{"formula": "Ba₂BiBr", "sg": "R3̄m, No. 166", "case": "under biaxial strain of -2% in the (0001) plane", "xc": "hybrid DFT (HSE06)", "lattice strain Δd/d_0 of the (0001) planes [%]": 2.213}
{"formula": "Na₂SeS", "sg": "P6₃mc, No. 186", "xc": "DFT (PBEsol)", "harmonic average of the effective mass of holes over crystal directions [m_0]": 0.653}
{"formula": "Hf₃S₄Te₂", "sg": "P3m1, No. 156", "xc": "v2-sregTM", "electronic DOS in a window of about ±0.2 eV centered on the Fermi energy [states/eV per atom]": 0.226}
{"formula": "Zn₆SSe₂Te₃", "sg": "Pmm2, No. 25", "xc": "r2SCANh", "calculated band-gap energy [eV]": 2.1}
{"formula": "Be2Ag4SiGeTe8", "sg": "Amm2", "xc": "hybrid DFT (HSE06)", "remark": "doubtful", "calculated smallest valence-to-conduction band gap at the same k-point [eV]": 0.229}
{"formula": "AlMoN2", "sg": "P-3m1", "xc": "SCAN", "electronic DOS in a window of about ±0.2 eV centered on the Fermi energy [states/eV per atom]": 0.277, "avg. Fermi velocity v_F [10⁵ m/s]": 6.405}
{"formula": "La2In2Ge2O", "sg": "I4/mmm", "case": "on the lattice of La2Y2Ge2O", "xc": "LDA+U", "calculated band-gap energy [eV]": 0.0}
{"formula": "Zr3GeAs", "sg": "Cmcm", "xc": "DFT (LDA)", "remark": "doubtful: it includes the strain energy of another functional's geometry", "ΔE_f [eV/atom]": -0.8}